Calculated properties

With r2SCAN meta-GGA, we obtain for trigonal Mn5Co6Ge (P-3m1) a shear modulus μ of 121 GPa and an elastic modulus of 304 GPa.
Calculations on tetragonal ordered TiIn0.8Al0.2 (P4/mmm) with DFT (PBEsol) yield a shear modulus μ of 61 GPa and an elastic modulus of 155 GPa.
With r2SCAN meta-GGA, we obtain for monoclinic MnFe3Ga (P21/m) a shear modulus μ of 57 GPa and an elastic modulus of 149 GPa.
Calculations on hexagonal Zr3C2Bi (P63/mmc) with r2SCAN meta-GGA yield a shear modulus μ of 82 GPa and an elastic modulus of 207 GPa.
Calculations on triclinic NaC2H3N4·2H2O (P-1) with r²SCAN+rVV10 yield a shear modulus μ of 11 GPa and an elastic modulus of 28 GPa.
Calculations on Ag3HfTe4 (P-43m) with r²SCAN+rVV10 yield a shear modulus μ of 4 GPa and an elastic modulus of 12 GPa.
With r2SCAN meta-GGA, we obtain for tetragonal RhSn2 (I4/mcm) a shear modulus μ of 55 GPa and an elastic modulus of 143 GPa.
With r2SCAN meta-GGA, we obtain for β-KSiH3 (Pnma) a shear modulus μ of 10 GPa and an elastic modulus of 23 GPa.